Formula & Space group & System & Theory & Remark & Hole effective mass (harmonic mean over directions) [m_0] \\
\hline
Bi2Sb2STe5 & P2/m & - & TASK & - & 0.121 \\
AlScMg3SiO8 & Cm & - & SCAN+rVV10 & doubtful & 2.427 \\
HgCa2Br6 & C2/m & two-dimensional crystal, 1L & r²SCAN+D3(BJ)-ATM & - & 1.096 \\
Ni2Sr3BaH8 & Amm2 & - & DFT (PBEsol) & doubtful & 0.621 \\